Computed values

compound, symmetry, case, method, remark, result
YbHg2, P6/mmm, "La at the Yb position, 1/12 substitution", PBEsol, "doubtful: the average over energy may be far from the value at the Fermi level itself, and can even change the other way", D(E) averaged from about 0.4 eV below to about 0.4 eV above EF 3.598 states/eV per atom
TiNbPdZn, P4mm, "neutral Ti-on-Pd antisite defect, 32-atom host supercell", PBEsol, -, D(E) averaged from about 0.4 eV below to about 0.4 eV above EF 0.899 states/eV per atom
La4Rh, I4_1/amd, "neutral La-on-Rh antisite defect, 30-atom host supercell", HSE06, -, D(E) averaged from about 0.4 eV below to about 0.4 eV above EF 0.919 states/eV per atom
LaPtAu3, Imm2, -, HSE06, -, D(E) averaged from about 0.4 eV below to about 0.4 eV above EF 0.341 states/eV per atom; G_Hill 13.69 GPa; polycrystalline Young's modulus (Hill) 39.44 GPa; frequency of the highest optical mode at Γ in the computed cell 179.8 cm^-1; Poisson's ratio (Voigt–Reuss–Hill average) 0.441; longitudinal sound velocity vl (polycrystalline) 2.983 km s⁻¹
BaNi4Ga6, P-6m2, "neutral vacancy on the Ga sublattice (12-fold site), 33-atom host supercell", HSE06, -, D(E) averaged from about 0.4 eV below to about 0.4 eV above EF 0.348 states/eV per atom
Mn2Pt3Ni5, P4/mmm, -, r²SCAN, -, D(E) averaged from about 0.4 eV below to about 0.4 eV above EF 0.824 states/eV per atom; spin polarisation in the vicinity of the Fermi level -47.63 %; largest local spin magnetic moment μ_spin 3.771 μ_B
Hf2Zr2CN, Cmmm, -, SG4, -, D(E) averaged from about 0.4 eV below to about 0.4 eV above EF 0.539 states/eV per atom
VSe5, -, "Nb substituting for V in a sheet, 1 in 6", r²SCAN+D3(BJ), doubtful, D(E) averaged from about 0.4 eV below to about 0.4 eV above EF 0.214 states/eV per atom
PdNiAu2Sn4, P2/m, -, r²SCAN+SOC, -, D(E) averaged from about 0.4 eV below to about 0.4 eV above EF 0.391 states/eV per atom
Ba3In2BiSb3, Cm, -, r²SCAN, -, D(E) averaged from about 0.4 eV below to about 0.4 eV above EF 0.190 states/eV per atom; ΔE_mix vs. C2/m Ba3In2Bi4 and C2/m Ba3In2Sb4 0.453 meV/atom
TiAl2, P6_3/mmc, "Mn at the Ti position, 1/12 substitution", HSE06, "doubtful: the cells may be in different spin or electronic states, so their differences needn't come from the stated change", D(E) averaged from about 0.4 eV below to about 0.4 eV above EF 0.235 states/eV per atom
La2AlSi, Amm2, "neutral vacancy on the La sublattice (next to 3 Al and 4 Si), 48-atom host supercell", r²SCAN, -, D(E) averaged from about 0.4 eV below to about 0.4 eV above EF 0.760 states/eV per atom